Calculated properties

HSE06//r2SCAN+rVV10 predicts that GaN(10-10), with one F on each top Ga and one H on each top N (A = 0.99 nm² per surface cell) has a valence band edge of the top half of the slab, referenced to the vacuum level of -8.68 eV and a lowest empty level of the top half of the slab, measured from vacuum of -4.83 eV.

r2SCAN+rVV10 gives initially bare α-Al2O3(1-102), after replacing 6.6 O per nm² by S (A = 1.22 nm² per surface cell) (remark: a rebuilt layer, which a real surface needn't reach) a valence band edge of the top half of the slab, referenced to the vacuum level of -6.56 eV and a lowest empty level of the top half of the slab, measured from vacuum of -3.32 eV.

r2SCAN+rVV10 predicts that (10-10)-oriented β-phase Si3N4 with 3 Br in place of each of 4.5 N atoms per nm² of its originally bare surface (A = 1.32 nm² per surface cell) (remark: a rebuilt layer, which a real surface needn't reach) has a valence band edge of the top half of the slab, referenced to the vacuum level of -6.50 eV and a lowest empty level of the top half of the slab, measured from vacuum of -2.52 eV.

r2SCAN+rVV10 predicts that reconstructed SrO-terminated tetragonal SrTiO3(001) after hydroxylation, with bridging OH on two Sr and lattice OH, carrying 6.6 adsorbed HCl per nm² (A = 1.21 nm² per surface cell) (remark: a rebuilt layer, which a real surface needn't reach) has a valence band edge of the top half of the slab, referenced to the vacuum level of -6.73 eV and a lowest empty level of the top half of the slab, measured from vacuum of -4.22 eV.